First-principles data

At the RPBE ΔSCF on r2SCAN+rVV10 geometries level, a surface Rh atom (bonded to 9 Rh, and to N of the adsorbate; 0.1 Å above the adsorbate-free surface's top heavy atom) beside the adsorbed product of the step NH3 → NH2* + H* (NH3 dissociates at a bond to H) on bare Rh(111) slab (adsorbed at an areal density of 1.01/nm²) (remark: the product may have lower forms) shows a Rh 3d5/2 binding energy (referenced to the Fermi level, calibrated to one measured line) of 307.20 eV and a binding energy offset of the rhodium 3d5/2 photoemission peak from the substrate's own peak of -0.02 eV.